* wurtzite-stannite copper zinc germanium sulfide [Pmn2_1, #31]: r2SCAN effective mass of electrons 0.22 m_0
* NdTaO4 [C2/c]: r2SCAN effective mass of electrons 1.20 m_0